Calculated properties

orthorhombic Sn2SeTe (#31) was studied in vdW-DF-cx, where its computed band gap equals 0.28 eV.
tetragonal Cd2OSe (#129) was studied in BEEF-vdW, where its density of states within about 0.2 eV of the Fermi level equals 0.233 states/eV per atom.
Within r²SCAN, triclinic C6H22F4N2Sn (#2) is found to have a computed smallest direct gap of 5.547 eV.
Within r²SCAN, monoclinic Cu4MgCaSr2Sb4 (#12) (ε_biax = -0.5% in the (001) plane) is found to have a volume of 23.6 Å³ per atom.